Ge(111), with one H on each top Ge atom, band of the symmetric N-C stretch of CH3 bonded to N (3 modes per cell) at the reacting site after the step Ge-H* + Hf(NMe2)4 → Ge-Hf(NMe2)3* + HNMe2, 1.2 nm² cell
functional: rev-vdW-DF2
remark: not checked against measurements; the product may have lower forms
infrared band strength per cell for out-of-plane polarisation: 9.9 km/mol

amorphous Ga2O3, Ga atom (bonded to 4 O; 2.72 Å from the defect) at an O vacancy (charge +2; the missing O was bonded to 3 Ga; nearest metals Ga at 1.6 Å, Ga at 2.5 Å, Ga at 2.7 Å, Ga at 3.2 Å and Ga at 3.3 Å)
functional: r2SCAN meta-GGA
remark: such values missed their lab check; a learned potential made the glass
NQCC C_Q for Ga-71: 7.2 MHz
EFG asymmetry parameter η: 0.84

cubic BAs (space group F-43m), Er on B's site
functional: DD-RSH-CAM
remark: not converged with the cell's size; a charge may not be stable; 4f levels left out
(2+/+) thermodynamic transition level above the valence band edge: 0.28 eV
(2+/+) thermodynamic transition level below the conduction band edge: 1.51 eV

interstitial H in amorphous In-Ge-O with an In/Ge atomic ratio of 5/1, 155-atom supercell, sample 4
functional: HSE06 + transition-state theory with r2SCAN prefactors
remark: a learned potential made the glass; the activation energy is too high, to judge by measurements on In-Ga-Zn oxides
log₁₀(D / cm² s⁻¹) in charge state +1 at 100 °C: -16.9
log₁₀(D / cm² s⁻¹) in charge state +1 at 200 °C: -13.7
log₁₀(D / cm² s⁻¹) in charge state +1 at 300 °C: -11.7
log₁₀(D / cm² s⁻¹) in charge state +1 at 400 °C: -10.2

F* on Si-terminated NbSi2(10-12) pre-covered with 13.7 Si nm⁻², slab cell with a surface area of 1.53 nm²
functional: rev-vdW-DF2
remark: the surface itself rearranges; the layer has a lower arrangement that the search missed
q_ads (Bader): -0.86 e
work function change upon adsorption, ΔΦ: 0.23 eV
maximum harmonic vibrational wavenumber of the adsorbate: 611 1/cm

SiH2I2 on the CH2CHCH2-modified CoSi2(111) slab (silicon termination, initial CH2CHCH2 surface density 6.3 per nm²), slab cell with a surface area of 1.12 nm²
functional: r2SCAN+rVV10//rev-vdW-DF2
remark: the same calculation in rev-vdW-DF2 missed its lab check on clean surfaces; the surface itself rearranges; the search may have missed a lower arrangement of the layer
surface binding energy of the adsorbate, Eb (negative if bound): -0.49 eV
weakening of adsorption relative to the clean surface (positive if weaker): 0.04 eV

zinc-blende AlAs (space group F-43m), vacancy of As next to interstitial H, charge +2, atom: As with 4 Al at 2.40 to 2.50 Å, 4.0 Å from the defect
functional: PBEsol ΔSCF on r2SCAN geometries
remark: such values missed their lab check; one k-point can split like atoms by about 0.3 eV
ΔEB(As 3d) relative to the perfect crystal: 0.73 eV

2D MoS2 (one monolayer thick) after uptake of 8.6 Cl atoms per nm², 1.40 nm² slab cell
functional: r2SCAN+rVV10
remark: a rebuilt layer, which a real surface needn't reach; from a provisional projection; its electronic state is in doubt
average ICOHP of the intact Mo–S back bonds before surface modification (lifted surface Mo bonded to 4 added Cl): -3.46 eV
ICOHP on the modified surface averaged over the intact backbonds to S neighbors of a raised surface Mo bearing 4 added Cl: -3.90 eV

elementary step NHNH* → 2NH* on the Ir(100) surface
functional: rev-vdW-DF2
remark: not checked against measurements
energy change of the surface reaction, each species adsorbed on its own: -0.54 eV

surface reaction *HF → *F + *H on the Ru(0001) surface already carrying 11.8 fluorine atoms per nm², slab cell with a surface area of 1.02 nm²
functional: rev-vdW-DF2
TS F···H distance (bond cleavage): 1.44 Å
magnitude of the TS imaginary frequency with the slab atoms held fixed: 740 1/cm
transition-state net Bader charge of the adsorbate: -0.32 e
ZPE(TS) − ZPE(reactant state): -0.13 eV

low-density a-InGaZnO4 (ρ = 4.75 g/cm³), O atom (bonded to 3 In; 3.02 Å from the defect) at an O vacancy holding two H (charge 0; as two H on metals; the missing O was bonded to 2 In, 1 Ga and 1 Zn; nearest metals In at 2.0 Å, Ga at 2.3 Å, Zn at 2.6 Å, In at 2.6 Å and Zn at 3.5 Å)
functional: r2SCAN meta-GGA
remark: such values missed their lab check; a learned potential made the glass; includes a lasting rearrangement of the glass
¹⁷O quadrupolar coupling constant C_Q: 5.39 MHz
EFG asymmetry parameter η: 0.64

oxidation of the Si-Si bond in the silicon cluster model SiH2(OH)-SiH3 by aqueous H2O2/HCl, microsolvated by 3 additional waters, 1 M etchant with its components preassociated, oxidation via a stepwise route
functional: r2SCAN-D4/SMD//B3LYP-D4
remark: this method missed its lab check
Gibbs free energy of the reactant complex relative to the separated reactants at 25 °C: 14.0 kJ/mol
relative Gibbs energy of TS1 (Si-O bond forming and H transfer, 25 °C, separated reactants taken as zero): 36.8 kJ/mol
relative Gibbs energy of intermediate 1 (adduct, 25 °C, separated reactants = 0): 40.0 kJ/mol
ΔG of the second intermediate vs. separated reactants (adduct, 25 °C): 40.2 kJ/mol
Gibbs energy of the third transition state relative to the separated reactants (2 Si-O bonds form, Si-Si breaks, O-O breaks and H transfer, 25 °C): 49.8 kJ/mol
Gibbs free energy of the product complex relative to the separated reactants at 25 °C: -523.5 kJ/mol

cubic Y2O3 (space group Ia-3, no. 206), defect pair of F at the O position and N at the O position, defect charge +1, electron spin 1/2, point symmetry ~C1
functional: PBEsol on HSE06 geometries
spin population summed over all F atoms: 0.00 electrons
spin population summed over all N atoms: 0.78 electrons
spin population summed over all O atoms: 0.20 electrons
spin population summed over all Y atoms: 0.03 electrons

amorphous SiOCN with 11% H (modelled as Si40O40N18C10H14), reaction Si-O + H2S → Si-SH + H-O of one molecule with one Si-O bond, at one 1.61 Å bond picked as typical, with the attacked Si bonded to 2 O, 1 N and 1 C, and the leaving O to 2 Si at an angle of 152° to the bond
functional: r2SCAN+rVV10
remark: the glass is a bond-switching model
zero-point correction ΔE_ZPE for the intact molecule adjacent to the bond before reaction (vs. isolated molecule and pristine glass): 0.10 eV

GaN, defect pair of B at the Ga position and In at the Ga position, charge +1, spin 1/2, about C1 symmetry, nucleus: In with 4 N at 2.09 to 2.16 Å, part of the defect, 3.83 Å from the atom with the most spin
functional: HSE06 hybrid DFT
remark: the isotropic part lacks core polarization
smallest-magnitude principal component of the indium-115 hyperfine interaction: -2.22 MHz
principal ¹¹⁵In hyperfine coupling constant of intermediate magnitude: -3.10 MHz
A(¹¹⁵In) principal value (largest in magnitude): -3.34 MHz

interstitial hydrogen near the HfO2/Ge(001) heterointerface, 0.2 Å into the amorphous HfO2 from interface 1, the upper (001) face of Ge against HfO2, bonded to 1 O at charge +1, bonded to 1 O at charge -1
functional: HSE06 hybrid DFT
remark: one site in one model; a metastable level; includes a wider rearrangement of the stack; the H stays a proton, with its electrons on the stack's own atoms; this method missed its lab check
Fermi energy relative to the Ge VBM at which charge states 0 and -1 are equally stable: 0.41 eV
EC − Et (0/-1, Ge): 0.26 eV
ε(0/-1) − E_VBM, a-HfO2: 2.30 eV
(0/-1) charge transition level below the CBM of amorphous HfO2: 3.26 eV

IrO2 (space group P42/mnm, no. 136), N in an interstitial position, kick-out geometry (lowest energy), N in the O site with the ejected O nearby, 1 O neighbours of N, host O moved off lattice positions
functional: r2SCAN meta-GGA
N LVM energy (lowest of 3 modes, fixed host): 61 meV
intermediate ħω of the three localized N modes in a rigid host lattice: 89 meV
highest N vibrational frequency ħω in the rigid-lattice approximation: 122 meV

H-H bond scission in adsorbed H2 to give 2 H* on Mo(110) precovered by 6.2 I nm⁻², slab cell with a surface area of 1.12 nm²
functional: harmonic transition-state theory on r2SCAN+rVV10//rev-vdW-DF2
remark: the same calculation in rev-vdW-DF2 missed its lab check on clean surfaces' barriers
log10 of the forward rate constant in s⁻¹ at 200 °C: 13.0
log10 of the forward rate constant in s⁻¹ at 300 °C: 13.1
log10 of the forward rate constant in s⁻¹ at 400 °C: 13.1
base-10 logarithm of the per-site reverse rate constant in s⁻¹ at 300 °C and unit coverages: 3.5
base-10 logarithm of the reaction probability per incident gas molecule at 300 °C, if not blocked by the layer: -0.2

amorphous In-Ga oxide (In:Ga = 1:1), In atom (bonded to 5 O and 1 H; to 5 O without the defect; 2.29 Å from the defect) at interstitial H (charge -1; as H on metal; nearest metals Ga at 1.5 Å, In at 2.3 Å, Ga at 3.2 Å, In at 3.3 Å and Ga at 3.3 Å)
functional: r2SCAN meta-GGA
remark: such values missed their lab check, which had only other elements; a learned potential made the glass; usually not the lowest form at this charge
¹¹⁵In quadrupolar coupling constant C_Q: -289 MHz
EFG asymmetry parameter η: 0.77

yttrium aluminum garnet (Y3Al5O12), N at the O position
functional: HSE06 hybrid DFT
distance between N and its nearest neighbor O in the +3 charge state: 1.25 Å
displacement of N from the lattice site in charge state +3: 0.70 Å

Si0.5Ge0.5(100) with OH on the Si atom and H on the Ge atom of every dimer, alternating sides along the row, band of the umbrella of CH3 bonded to Si (3 modes per cell) at the reacting site after the step O-H* + SiMe3(NMe2) → O-SiMe3* + HNMe2, 1.2 nm² per periodic cell
functional: r2SCAN+rVV10
remark: one random arrangement of the alloy; the product may have lower forms
minimum harmonic wavenumber among the band's modes: 1256 1/cm
harmonic wave number of the uppermost mode in the band: 1274 1/cm
band position in the harmonic approximation with the electric vector perpendicular to the surface: 1271 1/cm
harmonic vibrational frequency (E ∥ surface): 1258 1/cm

Al(N(CH3)2)2* + RuCl2(CO)3* → Al(N(CH3)2)2Cl* + RuCl(CO)3* on the Al/Ru-terminated RuAl(110) surface
functional: harmonic transition-state theory on optB88-vdW//rev-vdW-DF2
remark: the same calculation in rev-vdW-DF2 missed its lab check on barriers; the barrier may be too low, as DFT didn't follow the whole path
200 °C forward rate constant per site at unit coverages, log10(k/s⁻¹): 8.4
300 °C forward rate constant per site at unit coverages, log10(k/s⁻¹): 9.1
400 °C forward rate constant per site at unit coverages, log10(k/s⁻¹): 9.6
base-10 logarithm of the per-site reverse rate constant in s⁻¹ at 300 °C and unit coverages: 0.0

pristine tungsten (110) substrate, surface W atom (bonded to 10 W, and to In of the adsorbate; level with the adsorbate-free surface's top heavy atom; one of 3 alike) beside the adsorbed product of the step InMe3 → InMe2* + Me*, 0.88 nm⁻² coverage
functional: PBEsol ΔSCF on r2SCAN+rVV10 geometries
remark: its lab check passed, but had no case like this; the product may have lower forms
W 4f7/2 core-level binding energy (CLBE, Fermi-level reference, aligned to one measured peak): 31.18 eV
ΔEB(W 4f7/2) relative to the substrate line: -0.21 eV

amorphous ternary oxide containing gallium and zinc in a mole ratio of 2 to 1, O atom (bonded to 2 Ga and 1 Zn; 3.71 Å from the defect) at interstitial H (charge -1; as a hydroxyl; nearest metals Zn at 2.3 Å, Ga at 2.5 Å, Ga at 3.1 Å, Zn at 3.4 Å and Ga at 3.4 Å)
functional: LAK on r2SCAN geometries
remark: such values missed their lab check; a learned potential made the glass; metals trap two of the electrons
¹⁷O quadrupolar coupling constant C_Q: 4.71 MHz